{"compound": "Ag3TaSSe3", "space_group": "R3m", "method": "rSCAN", "remark": "doubtful: it includes the strain energy of another functional's geometry", "ΔHf [eV/atom]": -0.52}